Simulation summary

r²SCAN gives As substituting for Sb in SrCuSb [P63/mmc] (1 in 8) a lattice constant a of 4.481 angstrom, a unit-cell parameter c of 8.868 angstrom, a mean dopant-site bond length (CN = 3) of 2.475 angstrom and a volume change per atom of -1.740 %.

PET-OMat-S (machine-learned potential) predicts that a (110) slab of monoclinic CuNiS₂Se₂ [P2/m, monoclinic] (8.7 Å film) has a surface energy γ of 0.18 J m⁻².

PET-OMAD-S (machine-learned potential) predicts that chalcopyrite GaInSb₂ has a second-order elastic constant C44 of 29.17 GPa, a νH of 0.289, a Vickers hardness predicted by an empirical model of 3.302 GPa, a longitudinal wave velocity of the polycrystalline aggregate of 3.610 km/s, a S-wave velocity of the polycrystalline material of 1.966 km/s and a Debye temperature (elastic) of 206.9 K.

PET-MAD-S 1.6 (machine-learned potential) gives the (11-20) surface of TaSiC2 [R3m] (8.0 Å film) a surface energy γ of 2.24 J m⁻².